SrTiN₂ (space group P4/nmm, tetragonal), Li_Sr
functional: DD-RSH-CAM
transition level above valence band (0/-1): 0.01 eV
transition level below conduction band (0/-1): 2.32 eV

ZnTiF₆ (space group R3̄, rhombohedral), Hᵢ
functional: r2SCAN with HSE06 band edges
transition level above valence band (+1/0): 5.39 eV
transition level below conduction band (+1/0): 1.15 eV
transition level above valence band (0/-1): 6.48 eV
transition level below conduction band (0/-1): 0.06 eV

BaGeSi₃O₉ (space group P6̄c2, hexagonal), Oᵢ
functional: HSE
remark: further charges may be stable
transition level above valence band (0/-2): 2.70 eV
transition level below conduction band (0/-2): 3.30 eV

YSc₂N₃ (space group P3̄m1, trigonal), Co_Sc
functional: r2SCAN with HSE06 band edges
transition level above valence band (+1/0): 0.13 eV
transition level below conduction band (+1/0): 0.78 eV
transition level above valence band (0/-1): 0.66 eV
transition level below conduction band (0/-1): 0.26 eV

SrNb₂O₆ (space group P2₁/c, monoclinic), v_Sr
functional: r2SCAN with HSE06 band edges
transition level above valence band (+4/+3): 0.32 eV
transition level below conduction band (+4/+3): 4.21 eV
transition level above valence band (+3/+2): 1.06 eV
transition level below conduction band (+3/+2): 3.48 eV
transition level above valence band (+2/+1): 1.24 eV
transition level below conduction band (+2/+1): 3.29 eV

Ca₄Bi₂O (space group I4/mmm, tetragonal), Caᵢ
functional: HSE
remark: further charges may be stable
transition level above valence band (+2/+1): 1.40 eV
transition level below conduction band (+2/+1): 0.02 eV
transition level above valence band (+1/0): 1.43 eV
transition level below conduction band (+1/0): 0.00 eV

Cd₃ZnTe₄ (space group P4̄3m, cubic), v_Cd
functional: r2SCAN+rVV10 with HSE06 band edges
transition level above valence band (-1/-2): 0.54 eV
transition level below conduction band (-1/-2): 1.17 eV

4H-SiC, B_C–Mg_Si complex
functional: HSE
remark: B_C–Mg_Si(+3) can rearrange into a lower defect; B_C–Mg_Si can rearrange into a lower defect
transition level above valence band (+3/-1): 0.70 eV
transition level below conduction band (+3/-1): 2.44 eV

CaAl2O4 (space group P21/m), O vacancy, site 2e at 0.64 0.25 0.07
functional: DD-RSH-CAM
remark: further charges may be stable
transition level above valence band (+2/+1): 5.04 eV
transition level below conduction band (+2/+1): 3.74 eV
transition level above valence band (+1/0): 5.61 eV
transition level below conduction band (+1/0): 3.17 eV

Cu₂MgSiSe₃S (space group Cm, monoclinic), Al_Mg
functional: DD-RSH-CAM
transition level above valence band (+1/0): 2.48 eV
transition level below conduction band (+1/0): 0.38 eV
transition level above valence band (0/-1): 2.84 eV
transition level below conduction band (0/-1): 0.01 eV

CaGeO₃ (space group I4₁/a, tetragonal), Ca_Ge, at (0, 0.25, 0.62) on the 4b Wyckoff position
functional: r2SCAN with HSE06 band edges
remark: further charges may be stable
transition level above valence band (-1/-2): 1.70 eV
transition level below conduction band (-1/-2): 2.88 eV

K₂UO₄ (space group I4/mmm, tetragonal), Cl_O, Wyckoff 4e, x = 0, y = 0, z = 0.15
functional: r2SCAN with HSE06 band edges
transition level above valence band (+1/0): 2.40 eV
transition level below conduction band (+1/0): 1.52 eV

Zn₅TeSe₄ (space group I4̄m2, tetragonal), vanadium substitutional on Zn, Wyckoff 4e, x = 0, y = 0, z = 0.19
functional: HSE
transition level above valence band (+1/0): 0.87 eV
transition level below conduction band (+1/0): 1.19 eV

Cs₂GeCl₆ (space group Fm3̄m, cubic), As_Ge
functional: r2SCAN+rVV10 with HSE06 band edges
transition level above valence band (+1/0): 1.26 eV
transition level below conduction band (+1/0): 2.20 eV
transition level above valence band (0/-1): 2.23 eV
transition level below conduction band (0/-1): 1.24 eV

wurtzite AlN, Y_Al–Zr_Al complex
functional: HSE
transition level above valence band (+1/0): 4.35 eV
transition level below conduction band (+1/0): 1.25 eV
transition level above valence band (0/-1): 4.95 eV
transition level below conduction band (0/-1): 0.65 eV

PtO₂N₂ (space group R3̄m, rhombohedral), v_O
functional: r2SCAN+rVV10 with HSE06 band edges
transition level above valence band (0/-1): 2.33 eV
transition level below conduction band (0/-1): 1.02 eV
transition level above valence band (-1/-2): 3.31 eV
transition level below conduction band (-1/-2): 0.04 eV